Task: estimate the transition-state theory on HSE06-D3(BJ)//r2SCAN+rVV10 (no better than guessing on published processes) result for the initial uptake of bis(2,4-dimethylpentadienyl)ruthenium with no inhibitor on (100)-oriented Si substrate (2×1, every dimer atom bonded to one H) relative to an amorphous SiO2 substrate (4.1 OH/nm²) (precursor at 10 Pa) (remark: r2SCAN+rVV10 missed its lab check on sticking probabilities; first steps on ideal surfaces, not a film's selectivity; one patch of a glass that a learned potential made; the limits are for a further step that takes 1 s or no time; the slab has a lower form; this approach missed its lab check on selectivity; uptake on H-terminated Si may be too low; uptake on SiO2 is rough).
Answer: decadic logarithm of the rate of uptake on H-terminated Si normalised to that on SiO2 (lower bound, 150 °C) -17.8 and upper limit at 150 °C of log10(uptake rate on H-terminated Si / uptake rate on SiO2) -8.8